DFT results

Crystal & Symmetry & Functional & Formation energy [eV per atom] \\
\hline
PbAl2Si2O8 & P-3, No. 147 & r²SCAN & -2.89 \\
NaHf2Ta4Bi2 & I4/mmm, No. 139 & r²SCAN & -0.11 \\
CoNi8Ga3 & C2/m, No. 12 & r²SCAN & -0.24 \\
NiCo2MnNb2O9 & P-3, No. 147 & r²SCAN+rVV10 & -2.12 \\